Computed values

| crystal | symmetry | theory | volume per atom [Å³ per atom] |
|---|---|---|---|
| AlInLi₂F₆ | No. 44 | r²SCAN | 12.8 |
| MoTaRbO₆ | No. 74 | r²SCAN | 15.4 |